Calculated properties

Ge2 Si1 Te2 Zn1 (space group R3m, rhombohedral), neutral germanium monovacancy (next to 3 Ge and 1 Zn), supercell of 24 atoms by PBE+D3(BJ) → mean outward relaxation of the nearest neighbours around the defect -0.303 Å, maximum change in position of a host atom 0.496 Å
Ga1 In3 Se3 Te1 (space group Cm, monoclinic), isolated sheet, 1-layer by PBE+D3(BJ) (remark: doubtful) → ionization potential (IP) 5.8 eV